Simulation summary

Task: estimate the r2SCAN, for one domain at 0 K result for BaTaNbO6 [Pmc21].
Answer: absolute c-axis piezoelectric strain coefficient d33 3.0 pC/N